DFT results

hybrid DFT (HSE06) gives near-interface H interstitial in HfO2/Ge(001) (0.2 Å into the amorphous HfO2 from interface 1, the upper (001) face of Ge against HfO2, bonded to 1 O at charge +1, bonded to 1 O at charge -1) (remark: one site in one model; one charge is only metastable; includes a wider rearrangement of the stack; the H stays a proton, with its electrons on the stack's own atoms; its depth differs with its charge; this method missed its lab check) a trap energy ET − EV for the +1/0 transition, referenced to the Ge valence band of 0.81 eV, a thermodynamic transition level (+1/0), energy below the conduction band minimum of Ge of -0.14 eV, an ε(+1/0) − E_VBM, a-HfO2 of 2.70 eV and a trap depth below the conduction band of amorphous HfO2, +1/0 transition of 2.85 eV.
DD-PBE0 on HSE06 geometries gives the (Ge_{Al} + F_{O}) complex in sapphire (alumina) (charge +1, spin 1/2, about C1 symmetry, nucleus: Al with 6 O at 1.86 to 1.97 Å, 3.55 Å from the atom with the most spin) (remark: this charge is never the stable one) a ²⁷Al quadrupolar coupling constant of 2.11 MHz and an atomic spin population (Voronoi partitioning) of 0.003 electrons.
PBE0-D3(BJ)//ωB97X-D3(BJ) gives the gas-phase dissociation La(SiMe3)Cl2 → LaCl2 + SiMe3 (remark: not checked against measurements) a BDE(0 K) of 2.26 eV.
r²SCAN on r²SCAN+rVV10 geometries gives the reaction Zn-O + H2 → Zn-H + H-O of one molecule with one Zn-O bond in amorphous ZnSnO3 (at one 1.99 Å bond picked as typical, with the attacked Zn bonded to 4 O, and the leaving O to 4 Zn at angles of 90°, 109° and 113° to the bond) (remark: barely checked against measurements; a learned potential made the glass; other bonds change too; probably about 0.2 eV too low, to judge by coupled cluster on molecules; the search is unsure in glasses with a metal; reducing the cations instead may be far more favourable; a higher saddle may lie on the way) a transition-state energy relative to the gas-phase molecule and pristine glass of 1.83 eV.
optB88-vdW on rev-vdW-DF2 geometries gives an ordered monolayer of the sulfonic acid C6H6O3S (R-SO3H → RSO3* + H*, R = phenyl, H* on a surface anion) on adsorbate-free rutile-type TiO2(110) (remark: not checked against measurements; sensitive to the slab's thickness; a small difference, which magnifies errors; at one density or more, not every molecule is bonded to the surface; at one density or more, protons moved, so the layer isn't quite the equation's product) a reaction energy per additional molecule as coverage goes from 3.49 to 5.23 nm⁻² (negative if favourable) of -1.0 eV.
PBEsol on r²SCAN geometries gives Zn diffusion by exchange with a vacancy in titanium aluminum carbide Ti2AlC (space group #194) (replacing aluminum, with an aluminum-site vacancy as its partner) (remark: not checked against measurements) an Eb(solute–vacancy), with Eb > 0 for attraction of 0.08 eV.
hybrid DFT (HSE06) gives the (Cu_{i} + Ga_{Si}) complex in low quartz (silica) (charge +1, spin 1/2, about C1 symmetry, nucleus: O with 2 Si at 1.68 Å and 1 Cu at 1.93 Å, 1.93 Å from the atom with the most spin) an isotropic ¹⁷O hyperfine constant A_iso of -25.0 MHz, an axial component of the ¹⁷O hyperfine tensor, (A∥ − A_iso)/2 of -6.88 MHz, a CQ(¹⁷O) of 5.16 MHz, an EFG asymmetry parameter η of 0.62, an atomic spin population (Voronoi partitioning) of 0.034 electrons and a s contribution to the site's PAW-sphere spin magnetisation of 0.003 electrons.
PW6B95-D3(BJ)//ωB97X-D3(BJ) predicts that the gas-phase protolysis IrCl(CO)3 + (CH3)3CNH2 → Ir((CH3)3CNH)(CO)3 + HCl (remark: the same calculation in ωB97M-V missed its lab check on transition metals' reaction enthalpies) has a molar reaction enthalpy ΔrH at T = 298 K of 94.6 kJ/mol.